Computed values

[optB88-vdW//rev-vdW-DF2] Rh(cyclo[CCHCHCHCH])(CO)2* dissociation to Rh(CO)2* + cyclo[CCHCHCHCH]* over the Al/Rh-terminated (110) facet of RhAl (remark: this method puts whole depositions too far uphill): ΔE of reaction with adsorbates at infinite separation = 0.05 eV
[HSE06] carbon (C) (Fd-3m), pair made of silicon at a substitutional site and nitrogen at a substitutional site, most stable configuration of each charge state: defect relaxation volume in charge state +1 at EF = E_VBM = 8.2 Å³, relaxation volume in charge state +1 with the Fermi level at the conduction band minimum = 9.1 Å³, rate of change of the formation energy with equibiaxial tensile strain in (001), charge +1, Fermi level at the top of the valence band = -425 meV/%, lowest slope of formation energy vs. tensile strain among defect orientations, uniaxial stress along [110], charge +1, Fermi level at the valence band maximum = -221 meV/%, maximum strain derivative of the defect formation energy over orientations, uniaxial tension along [110], charge state +1, Fermi level at the VBM = -200 meV/%
[LAK on r2SCAN geometries] a-In–Ga–Zn–O with cation ratio In:Ga:Zn = 1:1:4, Ga atom (bonded to 5 O; 3.39 Å from the defect) at an O vacancy (charge 0; the missing O was bonded to 1 Ga and 3 Zn; nearest metals Zn at 1.5 Å, Ga at 1.6 Å, Zn at 2.2 Å, Zn at 2.6 Å and Zn at 2.8 Å) (remark: such values missed their lab check; a learned potential made the glass; includes a lasting rearrangement of the glass): C_Q(⁷¹Ga) = -19.6 MHz
[r2SCAN ΔSCF on r2SCAN+rVV10 geometries] amorphous SiO2 with 4.1 OH groups/nm², C atom (in C3H7ClSi; bonded to 3 H and C) of the adsorbed product of the step O-H* + O-Si(nPr)Cl2* → (O)2Si(nPr)Cl* + HCl (earlier: Si(nPr)Cl3 binds at O-H and loses Cl as HCl), 0.69 nm⁻² coverage (remark: its lab check passed, but had no case like this; one small patch, and a learned potential made the glass; the surface is metastable, as it has a lower form; the product may have lower forms): C 1s BE (vs. E_vac of the adsorbate-free surface, one-point calibration to experiment) = 290.35 eV
[PBEsol on HSE06 geometries] ZB indium phosphide, phosphorus vacancy defect, charge 0, spin 1/2, about D2d symmetry, nucleus: P with 4 In at 2.56 to 2.65 Å, 2.65 Å from the atom with the most spin, mean of 4 alike (remark: this charge is never the stable one; a mean over unlike nuclei or directions): spin-up minus spin-down electron count in the atom's Voronoi cell = -0.002 electrons
[LAK on r2SCAN geometries] amorphous In-Zn oxide (In:Zn = 1:2), O atom (bonded to 3 In and 1 Zn; to 2 In and 1 Zn without the defect; 3.57 Å from the defect) at an O vacancy holding one H (charge -1; as H on metal; the missing O was bonded to 2 In and 2 Zn; nearest metals Zn at 1.9 Å, Zn at 2.0 Å, In at 2.2 Å, In at 2.4 Å and Zn at 3.3 Å) (remark: such values missed their lab check; a learned potential made the glass; it may ionize in a larger cell; metals trap two of the electrons, and in HSE06 such forms are almost never as stable as charge +1): oxygen-17 quadrupolar coupling C_Q = 3.05 MHz
[LAK + Landauer transport] CsCl-type RuAl(110) / about 10 Å of melt-quenched Ti3SiN4 / CsCl-type RuAl(110) junction, lowest total energy among 3 small samples, stack order bottom → top, close-packed rows aligned parallel (remark: the same calculation in r2SCAN missed its lab check on sharp joins of pure metals; a learned potential made the glass): area-specific resistance = 8.95 fΩ m², mean electron reflectivity = 92.4 %, Landauer conductance per unit cross-sectional area = 0.1032 ×10¹⁵ S/m²
[r2SCAN-D4//ωB97X-D3(BJ)] gas-phase dissociative ionization e⁻ + GeMeCl3 → GeMeCl2 + Cl⁺ + 2 e⁻ (remark: not checked against measurements): thermochemical reaction threshold ΔE(0 K) = 16.97 eV
[r2SCAN-D4//PBE0-D3(BJ)] gas-phase reaction SiHCl3 + NH3 → SiHCl2(NH2) + HCl (remark: not checked against measurements; the barrier from the reactants' complex may be much higher): one-step activation enthalpy at 298 K relative to the separated reactants = 45.0 kJ mol⁻¹
[r2SCAN on r2SCAN+rVV10 geometries] 2H-MoSe2 (P63/mmc) with Ta on 4.17% of the Mo sites (6.7×10²⁰ cm⁻³), bulk layered crystal, periodic array of neutral dopants, at the undoped r2SCAN+rVV10 lattice, no spin-orbit coupling (remark: not checked against measurements; the sampled k-points may miss some valleys): EV − EF = 0.242 eV, height of the conduction-band minimum (CBM) above the Fermi energy = 1.213 eV
[RPBE//rev-vdW-DF2] reaction MoOCl4* + H* → MoOCl3* + HCl* on Si-terminated Mo5Si3(110): Ea relative to separately adsorbed reactants = 1.98 eV
[r²SCAN] a-In–Ga–Zn–O with cation ratio In:Ga:Zn = 2:2:1, Ga atom (bonded to 5 O; 2.66 Å from the defect) at interstitial H (charge +1; as a hydroxyl; nearest metals Zn at 2.4 Å, In at 2.4 Å, Zn at 2.6 Å, Ga at 2.7 Å and Zn at 2.9 Å) (remark: such values missed their lab check; a learned potential made the glass): C_Q(⁷¹Ga) = 17.5 MHz, quadrupolar asymmetry = 0.89
[LAK] Al2CaGe2 (P-3m1), relaxed using the r2SCAN functional (remark: its Fermi surface is small, so slight doping could change this greatly): ballistic conductance per unit area across the (0001) plane = 0.00665 ×10¹⁵ S/m², ballistic conductance per unit area across the (10-10) plane = 0.0119 ×10¹⁵ S/m², ballistic conductance per unit area across the (11-20) plane = 0.0120 ×10¹⁵ S/m², ballistic conductance per unit area across the (10-11) plane = 0.0112 ×10¹⁵ S/m²
[RPBE] molybdenum (Mo) (Im-3m), (123)[11-1] shear loading, all other σij = 0 (remark: the same calculation in r2SCAN missed its lab check): ideal shear strength (first maximum of the true stress) = 16.6 GPa
[CCSD(T)//ωB97X-D3(BJ)] the gas-phase dissociative ionization e⁻ + CH2ClBr → CH2Cl + Br⁺ + 2 e⁻: thermochemical reaction threshold ΔE(0 K) = 14.36 eV
[PBEsol ΔSCF on r2SCAN+rVV10 geometries] Ru(0001), with a quarter layer of O in hcp hollows (2×2), Ru atom (bonded to 4 O) of intact adsorbed RuO4, coverage 0.99 per nm² (remark: its lab check passed, but had no case like this; partly dissociated, with a bond stretched by over 18%; at best metastable, as a reacted form is lower; less sure for a transition metal in a compound): binding energy of the Ru 3d5/2 photoemission line (zero at the Fermi level, calibrated using one measured line) = 281.14 eV, ΔEB(Ru 3d5/2) relative to the substrate line = 1.15 eV
[a collision-limit estimate on PBE0-D3(BJ)] gas-phase reaction Ag(hfac)(N2) → Ag(hfac) + N2, hfac: hexafluoroacetylacetonato (remark: not checked against measurements; at the collision or kT/h limit): log₁₀ of the upper-bound high-pressure-limit rate coefficient in s⁻¹ at 400 °C = 13.1
[r2SCAN ΔSCF on r2SCAN+rVV10 geometries] F-terminated m-HfO2(-111) (18.3 F nm⁻²), Hf atom (in HfI3; bonded to 3 I, and to 3 F of the surface) of reacted HfI4 (split into HfI3 (on F) and I (on Hf)), 0.76 nm⁻² coverage (remark: its lab check passed, but had no case like this; the surface is metastable, as it has a lower form; other products may be lower; less sure for a transition metal in a compound): ΔEB(Hf 4f7/2) relative to the substrate line = -0.73 eV, Hf 4f7/2 CLS in the initial-state approximation, relative to the substrate peak = -0.48 eV, screening component of the substrate-referenced hafnium 4f7/2 binding-energy shift = -0.25 eV
[PBEsol on HSE06 geometries] IGZO (InGaZnO4) (P2/m), pair made of an indium vacancy defect and a tungsten atom occupying an indium lattice site, Ga and Zn ordered in rows, charge +1, spin 1/2, on the In site with 6 O at a mean 2.19 Å and the In site with 6 O at a mean 2.19 Å, about C1 symmetry, nucleus: In with 6 O at 2.14 to 2.22 Å, 5.06 Å from the atom with the most spin (remark: the sign means little, as η is near 1): NQCC of ¹¹⁵In = 149 MHz
[HSE06-D3(BJ)//r2SCAN+rVV10] NiCl2 surface with (10-14) orientation, reaction Ni* + 2 Cl* + NMe3(g) → Ni vacancy + NiCl2(NMe3)(g) at a top Ni atom (originally bonded to 5 Cl), surface unit cell of 1.44 nm² (remark: not checked against measurements): overall reaction energy, normalized per atom removed = 1.91 eV
[RPBE//rev-vdW-DF2] reaction Rh(CH2CHCH2)(CO)2(g) + 5/2 chd(g) → Rh(s) + 5/2 C6H6(g) + CH3CHCH2(g) + 2 CO(g) + 2 H2(g), chd: 1,3-cyclohexadiene (remark: this method missed its lab check, putting depositions too far uphill): ZPE-uncorrected reaction energy (electronic energies only) = 0.10 eV, reaction free energy at 200 °C with each gas at 1 bar = -2.80 eV, reaction free energy at 300 °C with each gas at 1 bar = -3.30 eV, reaction free energy at 400 °C with each gas at 1 bar = -3.81 eV
[r2SCAN+rVV10] shorted capacitor of wurtzite Al0.67Sc0.33N (0001) on Pt(111) and under Ti-ended TiN(111), 8 cation planes thick, ordered alloy with zigzag chains of the rarer cation, fcc Pt and rock-salt TiN strained to fit the film, abrupt single-domain model, polarized toward the top interface, at the interface that the polarization points toward (remark: not checked against measurements; the top electrode is strained by up to 5.6%): distance between the film's outermost cation plane and the first electrode plane = 2.60 Å, first-layer buckling of the electrode = 0.23 Å, net Bader charge on the half of the electrode adjacent to the interface = 0.14 e/nm², mean Bader charge q_Bader of the film's outermost N = -2.23 e, z(outermost N) − z(outermost cations) in the film (z pointing outward) = -0.48 Å
[r2SCAN+rVV10] N on Se's site beside a vacancy of Se in the same plane in free-standing monolayer 2H-MoSe2 (remark: such values missed their lab check): (+/0) charge transition level above the VBM = -0.18 eV, (+/0) charge transition level below the CBM = 1.75 eV, (+1/0) charge transition level relative to the vacuum level = -5.76 eV, (0/-) charge transition level above the VBM = 0.69 eV, (0/-) charge transition level below the CBM = 0.88 eV, (0/-1) charge transition level relative to the vacuum level = -4.89 eV
[ωB97M-V//ωB97X-D3(BJ)] the gas-phase ion-pair formation e⁻ + APTES → CH3CH2OSi(O)(OCH2CH3)CH2CH2CH2NH2⁺ (rearranged) + C2H5⁻ + e⁻, parent molecule: (3-aminopropyl)triethoxysilane (remark: not checked against measurements): thermochemical reaction threshold ΔE(0 K) = 8.22 eV